Task: estimate the r²SCAN result for an O atom (bonded to 2 In and 1 Ga; 3.66 Å from the defect) at an O vacancy (charge +2; the missing O was bonded to 1 In, 1 Ga and 1 Zn; nearest metals In at 1.7 Å, Zn at 2.1 Å, Zn at 3.0 Å, Ga at 3.1 Å and Ga at 3.4 Å) in amorphous InGaZnO4 (remark: not checked against measurements; a learned potential made the glass; includes a lasting rearrangement of the glass; without the cell's charged background, about 0.2 eV higher per unit of positive charge; with the core hole its sign may differ).
Answer: initial-state O 1s binding-energy shift (relative to its element's mean in the defect-free film) 0.03 eV and initial-state O 1s binding-energy shift (relative to the same atom without the defect) -0.23 eV